- HfNb4N5 (space group I4/m), (100) surface, 7.0 Å film: PBEsol electronic DOS in a window of about ±0.2 eV centered on the Fermi energy 0.469 states/eV per atom
- hexagonal ZrNi2Si(10-10) surface (space group P63/mmc), t_film = 10.2 Å: PBEsol electronic DOS in a window of about ±0.2 eV centered on the Fermi energy 0.782 states/eV per atom
- trigonal InBP2 (space group P3m1): r²SCAN+SOC electronic DOS in a window of about ±0.2 eV centered on the Fermi energy 0.096 states/eV per atom
- HfCoSi2 (space group Cmcm): PBEsol electronic DOS in a window of about ±0.2 eV centered on the Fermi energy 0.399 states/eV per atom, Voigt–Reuss–Hill shear modulus 61.44 GPa, Young's modulus (Voigt–Reuss–Hill average) 165.4 GPa, νH 0.346, vL (polycrystal) 5.501 km/s, polycrystalline shear wave velocity 2.666 km/s